First-principles data

fcc copper, (111) facet, 8.3 Å thin film; RPBE; density of states within about 0.2 eV of the Fermi level 0.329 states/eV per atom
CrAu4 (space group I4/m), (110) surface, 13.8 Å film; PW91; density of states within about 0.2 eV of the Fermi level 0.485 states/eV per atom; spin polarisation near the Fermi level 32.85 %; largest spin moment on one atom 3.646 μB